{"formula": "orthorhombic Sr3CrN4 (strontium chromium nitride)", "sg": "Pnma", "xc": "r2SCAN", "nearest neighbours (Cr–N) [Å]": 1.73, "nearest neighbours (Sr–N) [Å]": 2.52}
{"formula": "hexagonal intermetallic Y6RuSn2", "sg": "P-62m", "xc": "r2SCAN", "nearest neighbours (Y–Ru) [Å]": 2.91, "nearest neighbours (Y–Sn) [Å]": 3.17}
{"formula": "Rh2PtZn4", "sg": "I4/mmm", "xc": "r2SCAN", "unscreened plasma energy of free electrons [eV]": 4.23, "least unscreened plasma energy over polarisations [eV]": 3.75, "lowest plasmon [eV]": 12.59, "plasmonic quality −ε1/ε2 at 633 nm": 0.00, "sunlight absorbed by an opaque piece [%]": 41, "daylight through a 10 nm film [%]": 19}
{"formula": "rhombohedral ScCrS3 (scandium chromium sulfide)", "sg": "R-3", "xc": "r2SCAN shifted to the HSE06 gap", "refractive index at long wavelengths": 2.92, "electronic permittivity": 8.52, "refractive index at 589 nm": 3.80, "birefringence at long wavelengths": 0.023, "birefringence at 589 nm": 0.007, "onset of direct absorption at 1 per μm [eV]": 2.04}
{"formula": "tetragonal intermetallic Sc2TaRh9", "sg": "P4/mmm", "xc": "r2SCAN", "resistivity times mean free path along worst axis [×10⁻¹⁶ Ω m²]": 10.6}
{"formula": "triclinic C16H14Cl2N4OZn", "sg": "P-1", "xc": "r2SCAN+rVV10", "energy above hull [meV/atom]": 321, "cohesive energy [eV/atom]": 4.87, "density [g/cm³]": 1.69}
{"formula": "rhombohedral In3TeSe3", "sg": "R-3", "xc": "r2SCAN+rVV10", "sunlight absorbed by an opaque piece [%]": 65, "daylight through a 10 nm film [%]": 48, "width of hyperbolic range [eV]": 0.00, "mean interband ε2 from 800 to 2500 nm": 13}
{"formula": "orthorhombic intermetallic Mg7Rh2In2", "sg": "Immm", "xc": "r2SCAN", "mean Bader basin volume (Mg) [Å³]": 7.7, "mean Bader basin volume (Rh) [Å³]": 43.1, "mean Bader basin volume (In) [Å³]": 38.3}
{"formula": "triclinic C9H11Cd2NO13", "sg": "P-1", "xc": "r2SCAN+SOC", "valence spin splitting [meV]": 0.00, "valence spin splitting coefficient α [eV Å]": 0.00, "conduction spin splitting [meV]": 0.00, "conduction spin splitting coefficient α [eV Å]": 0.00}
{"formula": "monoclinic Mn2Se3 (manganese selenide)", "sg": "C2/m", "xc": "r2SCAN", "magnetisation [T]": 0.86, "spin polarisation at Fermi level [%]": 100}
{"formula": "tetragonal intermetallic La3Ag2Ga", "sg": "P4/mmm", "xc": "r2SCAN", "reflectance (450 nm) [%]": 51, "reflectance (550 nm) [%]": 55, "reflectance (633 nm) [%]": 58, "reflectance (650 nm) [%]": 59}
{"formula": "monoclinic intermetallic Y2Mg3Rh2", "sg": "C2/m", "xc": "r2SCAN", "computed band gap [eV]": 0.00}
{"formula": "orthorhombic intermetallic MgCuGa2", "sg": "Cmcm", "xc": "r2SCAN", "colour CIELAB (L*)": 85, "colour CIELAB (a*)": -1, "colour CIELAB (b*)": -4, "colour CIELAB (C*)": 4}
{"formula": "hexagonal Y2Mn12P7 (yttrium manganese phosphide)", "sg": "P-6", "xc": "r2SCAN", "nearest neighbours (Mn–P) [Å]": 2.31, "nearest neighbours (Y–P) [Å]": 2.88}
{"formula": "orthorhombic BaNiPuSe3 (barium nickel plutonium selenide)", "sg": "Cmcm", "xc": "r2SCAN+rVV10", "field gradient Vzz (Ba) [×10²¹ V/m²]": 2.66, "field gradient's asymmetry (Ba)": 0.71, "quadrupole coupling size (Ba) [MHz]": 15.2, "highest NQR line (Ba) [MHz]": 8.20, "field gradient Vzz (Ni) [×10²¹ V/m²]": 2.58, "field gradient's asymmetry (Ni)": 0.80}
{"formula": "monoclinic LiYI3 (lithium yttrium iodide)", "sg": "P2_1/m", "xc": "r2SCAN+rVV10", "mean electron mass [m_e]": 1.30}
{"formula": "monoclinic Ba2GaSbN", "sg": "P2_1/m", "xc": "r2SCAN+rVV10", "states at Fermi level with spin-orbit coupling [per eV per atom]": 0.39}
{"formula": "trigonal K3CaCr2Cl9 (potassium calcium chromium chloride)", "sg": "P-3m1", "xc": "r2SCAN+U+rVV10", "energy of formation [eV/atom]": -1.96}
{"formula": "NiCu5Zn", "sg": "Cm", "xc": "r2SCAN", "electrons per atom (filled shells, Ni 3d)": 9.0, "band centre from the Fermi level (filled shells, Ni 3d) [eV]": -1.42, "electrons per atom (filled shells, Cu 3d)": 9.8, "band centre from the Fermi level (filled shells, Cu 3d) [eV]": -3.15, "electrons per atom (filled shells, Zn 3d)": 10, "band centre from the Fermi level (filled shells, Zn 3d) [eV]": -7.71}
{"formula": "orthorhombic intermetallic Y3Co2In3", "sg": "Amm2", "xc": "r2SCAN", "largest spin moment within a sphere [μB]": 1.55, "best other order less best altermagnet [meV per magnetic atom]": -33}
{"formula": "tetragonal BaCe2AgS5 (barium cerium silver sulfide)", "sg": "I4/mcm", "xc": "r2SCAN", "magnetisation [T]": 0.054}
{"formula": "tetragonal intermetallic YMnIn5", "sg": "P4/mmm", "xc": "r2SCAN", "volume [Å³/atom]": 23.7}
{"formula": "monoclinic KCoRuCl6 (potassium cobalt ruthenium chloride)", "sg": "C2", "xc": "r2SCAN+U+rVV10 shifted to the HSE06 gap", "refractive index at 589 nm (at 10° from c)": 1.87, "refractive index at 589 nm (at 11° from a)": 1.98, "refractive index at 589 nm (along b)": 2.02}
{"formula": "monoclinic PtC10N2H10Cl4", "sg": "C2/m", "xc": "r2SCAN+SOC", "valence spin splitting [meV]": 0.00, "valence spin splitting coefficient α [eV Å]": 0.00, "conduction spin splitting [meV]": 0.00, "conduction spin splitting coefficient α [eV Å]": 0.00}